DFT results

DFT (r2SCAN) predicts that tetragonal (P42/nmc) Hf0.5Zr0.5O2 with Mn on 6.25% of the cation sites and compensating vacancies on 3.12% of the O sites (stress-free, one quasi-random Hf15Zr15Mn2O62 cell) (remark: not checked against measurements) has an ε_∞ (mean) of 4.86. r2SCAN with half a core hole gives an O atom (neighbours Ga at 1.86 Å (which has 4 O), In at 2.09 Å (5 O), In at 2.14 Å (6 O)) in amorphous InGaZnO4 (quenched, defect-free, sample ID 8, 1 eV broadening applied, energy calibrant: measured ZnO peak) (remark: not checked against measurements; a learned potential made the glass) an O K-edge XAS peak cross-section (1st of 3 peaks) of 0.74 Mb, an O K-edge absorption cross section at the 2nd of 3 peaks of 1.31 Mb and an O K-edge NEXAFS cross section at the 3rd of 3 maxima of 0.79 Mb. rev-vdW-DF2 predicts that H2O on Ru/Si-terminated RuSi(110) (CsCl prototype) (remark: this method missed its lab check) has an adsorption energy E_ads (negative = bound) of -0.44 eV. transition-state theory on rev-vdW-DF2//r2SCAN+rVV10 gives tetrakis(dimethylamido)hafnium adsorbed on a full inhibitor layer of 1,2,4-triazole (bound by triazole + OH* → C2H2N3* + H2O; 3.4 per nm²), less one molecule per cell, on a-SiO2 (4.1 OH/nm²) (in-plane cell area 1.45 nm², pressure of the gas 10 Pa) (remark: not checked against measurements; one patch of a glass that a learned potential made; the slab has a lower form; with estimated vibrations) a common logarithm of the fraction of sites occupied by the intact molecule at equilibrium at 250 °C, disregarding reactions of -10.0. DFT (r2SCAN) gives Hf0.5Zr0.5O2 in the antipolar Pbca structure with a cation-site Ti doping level of 6.25% (lattice-matched to the polar phase's (111) plane under -2% biaxial strain, own minimum-energy orientation, cation disorder from a single Hf15Zr15Ti2O64 SQS) (remark: not checked against measurements) a minimum pseudocubic lattice parameter of 4.975 Å, an intermediate axis length of the pseudocubic unit cell of 5.034 Å and a largest of the three pseudocubic cell lengths of 5.204 Å. rev-vdW-DF2 gives subsurface interstitial O under the Rh(111) surface (1.8 O atoms/nm², most stable site up to 2.15 Å deep) an O vib. freq. (fixed host, min. of 3 modes) of 510 cm⁻¹, a middle of the three vibrational frequencies of O (host atoms fixed) of 510 cm⁻¹ and a ν_max(O) (highest of 3 modes, fixed host) of 634 cm⁻¹. transition-state theory on rev-vdW-DF2//r2SCAN+rVV10 predicts that the reaction Ru(tmm)(CO)3 → Ru(tmm)(CO)2* + CO* (Ru(tmm)(CO)3 = tricarbonyl(trimethylenemethane)ruthenium) at a full inhibitor layer of methanesulfonic acid (bound by MeSO3H → CH3SO3* + ½ H2; 5.7 per nm²) on bare ruthenium(0001) (in-plane cell area 1.57 nm², pressure of the gas 10 Pa) (remark: not checked against measurements; a structure isn't fully relaxed; an inhibitor lifts off the surface, over an unknown barrier; from a constrained structure, not a true saddle; includes a rearrangement of the surface; the inhibitors move aside, over an unknown barrier; with estimated vibrations) has a log10 of the surface reaction rate constant relative to the adsorbed state, k in s⁻¹, T = 250 °C of -32.4. rev-vdW-DF2 predicts that the band of the symmetric Si-C stretch of CH3 bonded to Si (mixed with the wag of NH2 bonded to Al; one mode per cell) at the reacting site after the step N-H* + SiMe3(NMe2) → N-SiMe3* + HNMe2 on AlN(10-10) fully covered with Al–NH2 and N–H groups (one adsorbate per top-layer Al or N) (0.9 nm² surface cell) (remark: the product may have lower forms) has a d_avg of the bonds involved in the stretching mode of 1.890 Å. DFT (r2SCAN) gives an O atom (bonded to 1 In and 3 Zn; 3.94 Å from the defect) at interstitial H (charge +1; as a hydroxyl; nearest metals Zn at 2.4 Å, In at 2.5 Å, Zn at 2.6 Å, In at 2.6 Å and In at 2.7 Å) in non-crystalline In-Zn oxide of metal composition In:Zn = 1:1 (remark: such values missed their lab check; a learned potential made the glass) an electric quadrupole coupling constant C_Q of the O-17 nucleus of -3.56 MHz and an asymmetry η_Q of the quadrupole coupling tensor of 0.26. hybrid DFT (HSE06) predicts that C_O in β-Ga2O3 (C2/m) (charge +1, spin 1/2, on the O site with 3 Ga at a mean 1.87 Å, about Cs symmetry, nucleus: O with 3 Ga at 1.84 to 1.96 Å, 3.2 Å from the atom with the most spin, mean of 2 alike) (remark: this charge is never the stable one) has a p-orbital spin population in the atom's PAW sphere of 0.022 electrons. DFT (r2SCAN) predicts that the B_Si–H_i complex in beta-Si3N4 (P6_3/m) (M_tot = 0 μ_B at q = 0, M_tot = 1 μ_B at q = -1, metastable state at q = -1) (remark: it has rearranged away from the named sites; one charge is never the lowest (negative U); such values missed their lab check) has an E_rel (q = 0, from the q = -1 geometry) of 1.47 eV. transition-state theory on ωB97M(2)//PBE0-D3(BJ) predicts that the gas-phase reaction SnEt4 + HF → SnEt3F + C2H6 (remark: not checked against measurements; the barrier from the reactants' complex may be much higher) has a log10 of the pseudo-first-order rate constant in s⁻¹ at 100 Pa of co-reactant and 200 °C of -6.9, a log10 of the pseudo-first-order rate constant in s⁻¹ at 100 Pa of co-reactant and 300 °C of -5.1 and a log10 of the pseudo-first-order rate constant in s⁻¹ at 100 Pa of co-reactant and 400 °C of -3.9.